Computed values

Calculations on Sc2RhZn (P4/mmm) with DFT (LDA) (remark: doubtful) yield a mean Fermi speed of 3.638 10⁵ m/s.
With hybrid DFT (HSE06), we obtain for TaNbNi2 (P4/mmm) (remark: doubtful) a mean Fermi speed of 5.281 10⁵ m/s.
Calculations on RuAl3 (P-3m1) with WC (remark: doubtful) yield a mean Fermi speed of 5.545 10⁵ m/s.
With DFT (r2SCAN), we obtain for Ti2Rh (I4/mmm) a mean Fermi speed of 4.308 10⁵ m/s.